LiLuO2 (I41/amd): calculated and measured properties

Lattice constant a. Calculations give 4.366 Å with r²SCAN, 4.31 Å with GGA-PBEsol and 4.359 Å with HSE. In the lab it is 4.37 Å (α-RELiO2 (α-FeLiO2 type)).

Lattice constant c. Calculations give 9.951 Å with r²SCAN, 10.16 Å with HSE and 9.884 Å with GGA-PBEsol. Experiment gives 9.995 Å (α-RELiO2 (α-FeLiO2 type)), 9.95 Å (tetragonal, α-LiFeO2 type, X-ray diffraction) and 9.9 Å (tetragonal, powder).